Calculated properties

[r²SCAN+U] Sr0.125Ca0.875V3O7 (Pnma), random alloy: mean sizes of spin moments in atomic spheres (V) = 0.70 μB
[r²SCAN+U] Ni0.625Zn0.375WO4 (P2/c), statistically disordered mixed crystal: mean sizes of spin moments in atomic spheres (Ni) = 1.71 μB
[r²SCAN+U] BaMo0.5Sn0.5(PO4)2 (P-1), statistically disordered mixed crystal: mean sizes of spin moments in atomic spheres (Mo) = 1.11 μB
[DFT (r2SCAN)] Ti1.5Mn1.5AlC (Pm-3m), statistically disordered mixed crystal: mean sizes of spin moments in atomic spheres (Ti) = 0.14 μB, mean sizes of spin moments in atomic spheres (Mn) = 2.98 μB